First-principles data

| formula | symmetry | system | method | total energy per atom referenced to zero strain [meV atom⁻¹] | shear stress [GPa] |
|---|---|---|---|---|---|
| ZrTiS4 | P-3m1 | +3.6% shear strain between [0001] and [1-100] | optB88-vdW | 1.091 | 0.434 |